| compound | space group | system | functional | remark | substitutional energy [eV] |
|---|---|---|---|---|---|
| fergusonite LaNbO4 | C2/c | As substituting for Nb, 1 in 4 | PET-OMat-S (machine-learned potential) | doubtful | 4.4 |